Simulation summary

Compound, Theory, Shortest bond from adsorbate Zr to surface Al [Å], Shortest bond from adsorbate Zr to surface Zr [Å], Shortest bond from adsorbate H to surface Al [Å], Shortest bond from adsorbate I to surface Al [Å], Zr-H bond length within the adsorbate [Å], Longest Zr-I bond length within the adsorbate [Å]
adsorbed ZrHI₃ on the Al-terminated ZrAl₃(110) slab in the D0₂₃ structure, rev-vdW-DF2, 2.96, 3.00, 1.74, 2.76, 1.99, 2.97